DFT results

## Pb3SnSe3Te [R3m], (0001) in-plane biaxial strain of -3%, no out-of-plane cell relaxation
DFT-HSE06 results
calculated smallest direct gap: 0.370 eV